Computed values

With DFT-PBE, we obtain for Sn2TiSr2BaO9 (P-3m1) (remark: doubtful: the cell and its end members may not have kept one structure) an excess enthalpy over a mechanical mixture of P-3m1 BaSr2Ti3O9 and P-3m1 BaSr2Sn3O9 of -2.625 meV/atom.